Ge (Fd-3m) with Cd on 1.56% of the Ge sites (6.8×10²⁰ cm⁻³) (periodic array of neutral dopants, at the undoped r2SCAN lattice, no spin-orbit coupling, conduction band edge taken at L) was studied in LAK on r2SCAN geometries (remark: the same calculation in HSE06 missed its lab check), where its calculated shift in band-gap energy when the undoped host is given as many holes, balanced by a uniform negative background charge equals 0.007 eV, its increase in the optical gap ΔE_g,opt (undoped host, equal hole density in jellium) equals 0.859 eV, its Drude effective mass of the pure host with as many valence-band holes on a homogeneous negative background equals 0.329 m₀ and its unscreened intraband plasma energy ħω_p of the undoped host cell charged with an equal number of holes in jellium equals 2.39 eV.
An O atom (neighbours Zn at 1.83 Å (which has 3 O), Zn at 1.87 Å (4 O), Zn at 1.89 Å (4 O)) in amorphous Ga-Zn oxide (Ga:Zn = 2:1) (defect-free, quenched sample 6, 1 eV broadening, energy scale calibrated to ZnO's measured peak) was studied in r2SCAN with half a core hole (remark: such values missed their lab check; a learned potential made the glass), where its photon energy at which the O K-edge absorption cross section first reaches 0.25 Mb equals 531.93 eV, its spectral centroid E_c of the oxygen K-edge absorption in the range 528 to 548 eV equals 539.19 eV, its photon energy of the 1st of 2 absorption maxima at the oxygen K edge equals 535.9 eV and its hν at the 2nd of 2 O K-edge absorption maxima equals 542.0 eV.
Within ωB97X-D3(BJ), an intermediate of the gas-phase ligand exchange Rh(acac)(cod) + SiH2Cl2 → RhH(cod) + SiHCl2OC(CH3)(CHC(CH3)(O)) (singlet, whose only reacting bonds are the old Rh-O and the new Rh-H, off the path; acac: acetylacetonate, cod: 1,5-cyclooctadiene) is found to have a Si–O distance (bond formed in the reaction) of 2.97 Å and a silicon-oxygen bond order from Mayer analysis for the bond that the reaction forms of 0.00.
Within ωB97X-D3(BJ), the gas-phase protolysis YCl3 + H2O2 → Y(OOH)Cl2 + HCl is found to have a ΔS_rxn at 298 K and 1 bar of -8.2 J/(mol K) and a reaction zero-point energy change ΔE_ZPE of -9.8 kJ/mol.
Within r2SCAN meta-GGA, interstitial Fe in MgAl2O4 spinel (Fd-3m) (remark: this charge state isn't settled) is found to have a distance between Fe and its nearest neighbor O in the +4 charge state of 1.82 Å.
the reaction Co(CH2CHCH2)(CO)3* → Co(CH2CHCH2)(CO)2* + CO* on Co/Si-terminated CoSi(100) precovered with 6.4 Cl per nm² (1.56 nm² cell) was studied in optB88-vdW//rev-vdW-DF2 (remark: the same calculation in rev-vdW-DF2 missed its lab check on clean surfaces' barriers; the barrier may be too high, as the path starts above the reactants' lowest state; the saddle has no imaginary mode on a rigid slab; the surface itself rearranges; the layer rearranges into a higher form than its reference, and a lower one may exist; the clean surface's value is doubtful), where its difference in gas-referenced transition-state energy between the covered and clean surfaces (covered − clean) equals 1.98 eV.
Mg at the Σ7 (111) twist grain boundary in fcc Cu (one solute atom per 1.16 nm²) was studied in GGA-PBEsol (remark: only its sign in r2SCAN was checked against measurements), where its ΔW_sep per solute atom (Rice-Wang), solute at the most stable site of either fracture surface, negative for embrittlement equals -0.42 eV.
A Si atom (bonded to 1 H at 1.47 Å, 2 Si at 2.34 to 2.35 Å and 1 Ge at 2.39 Å; bonded to the added H; 4.6 Å into the Si0.75Ge0.25 from the Si0.75Ge0.25/SiO2 interface at the channel's upper face) at a Si vacancy with added 3 H (charge -1; 3.2 Å into the Si0.75Ge0.25 from the Si0.75Ge0.25/SiO2 interface at the channel's upper face) in a stack of HfO2/SiO2 on strained Si0.75Ge0.25(001) with the in-plane lattice constant of Si was studied in HSE06 hybrid DFT (remark: one small model of the interface; the alloy is an ordered stand-in), where its IAO-derived net atomic charge q(Si) in the ground state equals 0.13 e.
Within r2SCAN meta-GGA, a pair made of a Sn-for-In substitution and an In vacancy in c-In2O3 (at In sites with 6 O neighbors (average 2.18 Å) and 6 O neighbors (average 2.19 Å), spin moment 1 μB in the -1 charge state and 0 μB in the -2 charge state, with the -2 charge state in a metastable structure) (remark: one charge is never the lowest (negative U); the host also self-traps holes; such values missed their lab check) is found to have a spectral width of the emission at T = 0 K (h⁺ capture, initial q = -2) of 0.33 eV.
The recoil ejection of MoH from the surface of initially clean Mo(110) surface with H at a coverage of 21.5 × 10¹⁴ cm⁻² (collective kick of the MoH unit (shared ligands in) along the surface normal, outward, 10 Mo–Mo, 3 Mo–H and 1 H–Mo bonds to the surface, Mo at −1.17 Å relative to the highest atom, 0.84 nm² cell, 0 K, one 10.29 eV trajectory, departing species = kicked atoms with ligands that went along, minus any shed) was studied in r2SCAN molecular dynamics, where its peak retarding force on the leaving fragment equals 3.72 eV/Å and its fragment rise at F_max equals 0.40 Å.
The reaction O(g) → O(surface) on initially bare 4H-SiC(11-20), after adsorbing 29.8 O per nm² (1.07 nm² cell) was studied in RPBE//r2SCAN+rVV10 (remark: r2SCAN+rVV10 missed its lab check on metals; a rebuilt layer, which a real surface needn't reach), where its coverage-averaged reaction energy, 0 → this coverage equals -5.94 eV.
Within harmonic transition-state theory on rev-vdW-DF2, the cleavage of CH3CHCHC* into CH2CHCHC* and H* on the Al/Cu-terminated (101) surface of θ-phase CuAl2 (remark: this method missed its lab check on barriers; the surface itself rearranges) is found to have a log10 of the reverse rate constant in s⁻¹ at 300 °C, per site at unit coverages of 4.9.
Within ωB97M-V/SMD//B3LYP-D4 with no outer waters, the aqueous equilibrium [Hf(OH)4(H2O)2] + C5H9NO2 ⇌ [Hf(C5H9NO2)(OH)4(H2O)] + H2O (ligand, in any protonation state: L-prolinate) (remark: not checked against measurements, and ωB97M-V/SMD's mean absolute error on binding constants is 9.3 log units) is found to have a log K_eq at 25 °C of 3.1 and a Δ_rG° at 25 °C of -17.7 kJ/mol.
A Ni-for-Mg substitution in MgO (Fm-3m, #225) (charge -1, spin 1/2, about D2h symmetry, nucleus: O with 5 Mg at 2.05 to 2.09 Å and 1 Ni at 2.15 Å, 2.15 Å from the atom with the most spin, mean of 2 alike) was studied in r2SCAN on HSE06 geometries (remark: in a test radical the isotropic part was over 25% off the all-electron value), where its isotropic ¹⁷O hyperfine constant A_iso equals -29.1 MHz and its axial component of the ¹⁷O hyperfine tensor, (A∥ − A_iso)/2 equals -4.99 MHz.
the reaction Hf(CH3)2Cp2* → Hf(cyclo[CCHCHCHCH])(CH3)2(Cp)* + H* on Hf/N-terminated HfN(100) was studied in optB88-vdW//rev-vdW-DF2 (remark: the same calculation in rev-vdW-DF2 missed its lab check; the saddle has no imaginary mode on a rigid slab), where its saddle-point energy with respect to the gaseous reactant equals -0.61 eV.
A pair made of a Sc-for-Hf substitution and an O vacancy in HfO4Zr (Pc, #7) (chemically ordered alloy, most stable configuration at every charge state) was studied in DD-r2SCAN (remark: not checked against measurements), where its (+1/0) level relative to the valence band maximum equals 4.40 eV, its pressure coefficient of the (+1/0) charge transition level with respect to the valence band edge equals -5 meV/GPa and its pressure derivative of the (+1/0) level depth below the conduction-band minimum equals 19 meV/GPa.